Q: What does r²SCAN+rVV10 give for the 119Sn Mössbauer spectrum of C₁₈H₁₈GeSn in P1̄, triclinic?
A: The Sn Mössbauer isomer shift with respect to CaSnO₃ or SnO₂ is 1.34 mm/s, the electric quadrupole splitting at the tin nucleus is -0.37 mm/s, the electric field gradient Vzz at Sn is 4.48 ×10²¹ V/m² and the asymmetry parameter of the electric field gradient at Sn is 0.08.

Task: estimate the DFT (r2SCAN) result for the 119Sn Mössbauer spectrum of Ba₂Rh₂Sn in C2/c, monoclinic.
Answer: Sn Mössbauer isomer shift with respect to CaSnO₃ or SnO₂ 1.84 mm/s, electric quadrupole splitting at the tin nucleus 0.38 mm/s, electric field gradient Vzz at Sn -4.40 ×10²¹ V/m² and asymmetry parameter of the electric field gradient at Sn 0.44